First-principles data

With PBEsol at r²SCAN's lattice, we obtain for an aluminum vacancy complexed with hydrogen at an interstitial site in AlN (charge 0, Cs symmetry, local vibrational mode: the 3rd highest of 3, a bend or wag of H across its bond to N) (remark: the ground state's spin is unsure) a wave number within the harmonic approximation of 919 cm⁻¹. Calculations on a titanium dopant on a silicon site complexed with hydrogen at an interstitial site in β-Si3N4 (charge -2, Cs symmetry, local vibrational mode: the 6th highest of 7, mostly of atoms other than the defect's H, in a phonon gap) with r2SCAN meta-GGA (remark: its lab check passed, but had no case like this) yield a wave number within the harmonic approximation of 794 cm⁻¹ and a harmonic wavenumber after ¹⁴N → ¹⁵N isotope substitution at an N site 2.12 Å from the defect H atom of 788 cm⁻¹. Calculations on a nitrogen dopant on an oxygen site complexed with copper at an interstitial site in alpha-quartz SiO2 (charge +2, C1 symmetry, local vibrational mode: the only one, in a phonon gap) with r2SCAN meta-GGA (remark: its lab check passed, but had no case like this) yield a wave number within the harmonic approximation of 958 cm⁻¹ and a harmonic wavenumber after ¹⁴N → ¹⁵N isotopic substitution at the defect N atom of 937 cm⁻¹. With PBEsol at r²SCAN's lattice, we obtain for a substitutional bismuth impurity complexed with a substitutional nitrogen impurity in Si (charge 0, C3v symmetry, local vibrational mode: the only one, 2-fold degenerate) a harmonic wavenumber for a supercell of 64 lattice sites with single-k-point sampling of 678 cm⁻¹. With ωB97X-D3(BJ), we obtain for gaseous TaF2⁻ (triplet, anion of: tantalum difluoride) (remark: a ground state's spin is unsure) a harm. freq. (mode 1/4, ascending) of 90 cm⁻¹, a harm. freq. (mode 2/4, ascending) of 91 cm⁻¹, a harm. freq. (mode 3/4, ascending) of 572 cm⁻¹ and a harm. freq. (mode 4/4, ascending) of 602 cm⁻¹. Calculations on the band of the Al-N stretch of N bonded to Al and two C (mixed with the motion of the slab's own bonds; one mode per cell) at the reacting site after the step SiMe3(NMe2) → SiMe3* + NMe2* on bare α-Al2O3(0001) (1.4 nm² cell) with r²SCAN+rVV10 (remark: such values missed their lab check in r2SCAN+rVV10; the product may have lower forms) yield a wave number (harmonic) of 669 cm⁻¹ and a harmonic wavenumber ν̃ of the deuterated analogue (D instead of H) of 634 cm⁻¹. Calculations on hydrogen at an interstitial site in C-type Sc2O3 (charge +1, C1 symmetry, local vibrational mode: the highest of 3, mainly a stretch of O-H) with r2SCAN meta-GGA (remark: rough, as the stretch pulls hard on its neighbours) yield a wave number within the harmonic approximation of 3081 cm⁻¹, a harmonic frequency with the defect's H replaced by D of 2247 cm⁻¹ and a ¹⁸O-labelled mode wavenumber in the harmonic approximation (label replacing one ¹⁶O at 1.00 Å from the H of the defect) of 3071 cm⁻¹. Calculations on the band of the rock of NH2 bonded to Ga (mixed with the rock of NH3 bonded to Ga; wag of NH2 bonded to Ga; the highest in wavenumber of 3 such; one mode per cell) on GaN(0001) with three NH2 and one NH3 per four surface Ga atoms (one adsorbate on each) (slab model with a cell area of 1.0 nm²) with DFT (PBEsol) (remark: the slab has an unscreened polarization field) yield a wave number (harmonic) of 925 cm⁻¹. With HSE06 hybrid DFT, we obtain for hydrogen at an interstitial site complexed with hydrogen at an interstitial site in Ge (at the measured lattice, charge 0, Cs symmetry, local vibrational mode: the highest of 4, mainly a stretch of H-H) (remark: the cell may be too small) a harmonic wavenumber for a supercell of 64 lattice sites with single-k-point sampling of 4041 cm⁻¹. With PBEsol at r²SCAN's lattice, we obtain for a nitrogen dopant on an oxygen site complexed with hydrogen at an interstitial site in A-La2O3 (charge 0, at a 6-fold site of O, C3v symmetry, local vibrational mode: the 2nd highest of 2, a bend or wag of H across its bond to N, 2-fold degenerate) a wave number within the harmonic approximation of 749 cm⁻¹. Calculations on the band of the symmetric C-H stretch of CH3 bonded to Si (3 modes per cell) at the reacting site after the step O-H* + SiMe3(NMe2) → O-SiMe3* + HNMe2 on hydroxylated bixbyite In2O3(111), with 3.4 bridging OH per nm² (1.8 nm² cell) with DFT (PBEsol) (remark: such values missed their lab check in r2SCAN+rVV10; the product may have lower forms) yield an intensity-weighted mean harmonic frequency of 2926 cm⁻¹. With ωB97X-D3(BJ), we obtain for gaseous AlClBr⁺ (singlet, cation of: bromochloroaluminium) a harm. freq. (mode 1/4, ascending) of 128 cm⁻¹, a harm. freq. (mode 2/4, ascending) of 130 cm⁻¹, a harm. freq. (mode 3/4, ascending) of 344 cm⁻¹ and a harm. freq. (mode 4/4, ascending) of 767 cm⁻¹.